Within PBEsol, orthorhombic OsSb₄ in C222₁, No. 20 is found to have a bulk modulus of 96 GPa. SnSi3 in Imm2 (-1.6% uniaxial strain along [001]) was studied in CHGNet 0.3.0 (machine-learned potential), where its lowest optical phonon at the zone centre (negative if imaginary) equals 13.82 cm⁻¹.